First-principles data

Formula, Functional, Remark, Reaction energy at infinite separation of the adsorbed species [eV]
the reaction Ru(CH2C(CH)CH2)(C6H6)* → Ru(C6H6)* + CH2C(CH)CH2* on Ru(0001), optB88-vdW//rev-vdW-DF2, this method puts whole depositions too far uphill, 0.05